{"compound": "amorphous InGaZnO4", "system": "O atom (bonded to 2 In, 1 Ga and 1 Zn; 3.35 Å from the defect) at an O vacancy (charge +2; the missing O was bonded to 1 In, 1 Ga and 1 Zn; nearest metals Ga at 2.3 Å, In at 2.5 Å, Zn at 2.7 Å, Ga at 2.7 Å and Ga at 3.2 Å)", "method": "r²SCAN", "remark": "such values missed their lab check; a learned potential made the glass", "¹⁷O quadrupolar coupling constant C_Q [MHz]": 2.20, "EFG asymmetry parameter η": 0.89}
{"compound": "fluorinated wurtzite ZnO(10-10) with 11.9 F/nm²", "system": "ligand transfer F* + Al(CH3)3 → CH3* + AlF(CH3)2, which hands CH3 to a top Zn atom (originally bonded to 4 F and 1 O), 1.34 nm² cell", "method": "r²SCAN+rVV10", "remark": "the surface is metastable, as it has a lower form", "zero-point correction to the adsorption energy before reaction [eV]": 0.07, "reaction ZPE change, ΔZPE_rxn (separated products minus separated reactants) [eV]": 0.03}
{"compound": "B2H6 adsorbed on hydroxylated monoclinic HfO2(-111), with 2.3 terminal OH, 2.3 bridging OH and 2.3 H2O per nm²", "system": "coverage 0.76 per nm², intact", "method": "r²SCAN+rVV10", "remark": "not checked against measurements", "E_ads (negative for stable adsorption) [eV]": -0.48}
{"compound": "wurtzite GaN", "system": "oxygen–magnesium complex (ON–MgGa), charge 0", "method": "r²SCAN", "remark": "such values missed their lab check", "mean initial-state N 1s binding energy shift of 2 atoms at 2.5 Å from the defect centre, relative to the pristine crystal [eV]": -0.74, "initial-state ΔBE(N 1s) vs. defect-free crystal (single atom at r = 2.6 Å from defect center) [eV]": -0.77, "mean initial-state N 1s binding energy shift of 2 atoms at 3.3 Å from the defect centre, relative to the pristine crystal [eV]": 0.15, "mean initial-state N 1s binding energy shift of 2 atoms at 3.7 Å from the defect centre, relative to the pristine crystal [eV]": 0.18, "mean initial-state N 1s binding energy shift of 2 atoms at 4.0 Å from the defect centre, relative to the pristine crystal [eV]": 0.16}